## ScNi2Si2 (I4/mmm)
DFT (PBE) results
volume: 14.0 Å³/atom

## TlScS2 (P63/mmc), Hg substituting for Sc, under +1% of biaxial strain in the (0001) plane, 1 in 8
DFT (PBEsol) results
lattice constant a: 3.766 Å
lattice constant c: 14.56 Å
mean distance from the doped site to its 6 nearest neighbours: 2.695 Å
change in volume per atom: -0.573 %

## (100)-oriented β-GaAlO3 surface, t_film = 11.8 Å
WC results
remark: doubtful: it includes the strain energy of another functional's geometry
surface energy: 0.91 J/m2

## (111)-oriented L12 Ni3Fe surface, t_film = 4.0 Å
DFT (PBEsol) results
surface energy: 2.36 J/m2